Formula & Space group & Case & Functional & Density of states within about 0.4 eV of the Fermi energy [states/eV per atom] \\
\hline
Hf3Zr2Se6Te4 & P3m1 & neutral Zr vacancy (site 2 of 2), 45-atom cell & HSE06+D3(BJ) & 0.099 \\